DFT results

According to r²SCAN, Mg1 N4 Ta1 Zr2 [P2/m, No. 10] has a mean Bader charge (Mg) of 1.73 e, a mean Bader charge (Zr) of 2.02 e, a mean Bader charge (Ta) of 2.16 e and a mean Bader charge (N) of -1.98 e. At the r²SCAN+rVV10 level, La1 Ru1 Y1 [I4mm, No. 107] shows a mean Bader charge (La) of 0.84 e, a mean Bader charge (Y) of 1.07 e and a mean Bader charge (Ru) of -1.91 e. At the r²SCAN level, Au1 Ni2 Sc8 [C2/m, No. 12] shows a mean Bader charge (Sc) of 0.93 e, a mean Bader charge (Ni) of -2.52 e and a mean Bader charge (Au) of -2.42 e. At the r²SCAN+rVV10 level, CH8N3O3P [P21] shows a mean Bader charge (C) of 1.84 e, a mean Bader charge (H) of 0.39 e, a mean Bader charge (P) of 3.65 e, a mean Bader charge (O) of -1.52 e and a mean Bader charge (N) of -1.34 e.